F on Se's site beside a vacancy of Se in the same plane in free-standing monolayer 2H-WSe2 by rev-vdW-DF2 (remark: the same atoms are lower as another defect; not checked against measurements) → binding energy of the complex for neutral pair from neutral constituents (positive if bound) 0.17 eV
O_S–V_S complex with both defects in the same S plane of free-standing monolayer 2H-MoS2 by rev-vdW-DF2 (remark: not checked against measurements) → binding energy of the complex for neutral pair from neutral constituents (positive if bound) 0.03 eV